DFT results

amorphous Ga2O3, Ga atom (with a share of the trapped electrons; neighbours O at 1.89, 1.92 and 2.08 Å; nearest metal Ga at 2.54 Å; 1.28 Å from the defect) at an O vacancy with one H 2.9 Å away (charge -1; as H on metal; the missing O was bonded to 3 Ga; the metals nearest to the vacant site are Ga at 1.3 Å, Ga at 1.6 Å, Ga at 2.6 Å, Ga at 3.5 Å and Ga at 3.5 Å) by r²SCAN ΔSCF (remark: not checked against measurements; a learned potential made the glass; metals trap two of the electrons; without the cell's charged background, about 0.2 eV higher per unit of positive charge) -> core-electron binding energy shift ΔCEBE of Ga 2p from the Ga mean in the defect-free film -0.40 eV
amorphous In-Ga-Zn oxide (In:Ga:Zn = 2:1:3), Ga atom (with a share of the trapped electrons; neighbours O at 1.83, 1.94 and 1.98 Å; nearest metal In at 2.72 Å; 3.02 Å from the defect) at an O vacancy (charge 0; the missing O was bonded to 2 In, 1 Ga and 1 Zn; nearest metals In at 2.3 Å, In at 2.4 Å, Zn at 2.5 Å, Ga at 3.0 Å and Zn at 3.2 Å) by r²SCAN ΔSCF (remark: not checked against measurements; a learned potential made the glass) -> core-electron binding energy shift ΔCEBE of Ga 2p from the Ga mean in the defect-free film -0.37 eV